First-principles data

SrCa4S5 in R-3m, (11-20) surface, 4.0 Å film by DFT (r2SCAN) → VBM depth below vacuum 5.05 eV
(11-20)-oriented In₂NP surface in No. 156, film 9.7 angstroms in thickness by HSE03 → VBM depth below vacuum 5.28 eV
InBi in F-43m, (110) surface, 4.8 Å film by DFT-PBE → VBM depth below vacuum 4.42 eV
Sn₂Ge₂Se₅O₃, nanosheet by hybrid DFT (HSE06) → VBM depth below vacuum 5.73 eV
(10-10)-oriented wurtzite HgS surface in No. 186, film 7.2 angstroms in thickness by r2SCAN+D4 → VBM depth below vacuum 5.74 eV [observed: HgS (phase not stated): ionisation energy 5.9 eV (photoelectric threshold)]
(0 0 1)-oriented RuSe₂ surface in No. 205, film 8.9 angstroms in thickness by DFT (r2SCAN) → VBM depth below vacuum 5.08 eV
ordered W₀.₅Mo₀.₅S₂ in No. 12, nanosheet, 1-layer-thick film by vdW-DF-cx → VBM depth below vacuum 5.99 eV
(0 0 1)-oriented LiAlO₂ surface in No. 92, film 6.3 angstroms in thickness by DFT-PBE → VBM depth below vacuum 6.31 eV
(1 0 0)-oriented Lu₄S₅O surface in No. 5, film 9.8 angstroms in thickness by DFT (r2SCAN) → VBM depth below vacuum 5.84 eV
(11-20)-oriented InAlO₃ surface in No. 160, film 9.8 angstroms in thickness by DFT-PBE → VBM depth below vacuum 5.74 eV
GaP, (110) film, about 8 Å thick, with Sb for the outermost P by DFT-PBEsol → VBM depth below vacuum 4.04 eV
1T-SnSe₂ in No. 164, nanosheet, thickness of 4 layers by HSE06@PBE → VBM depth below vacuum 6.27 eV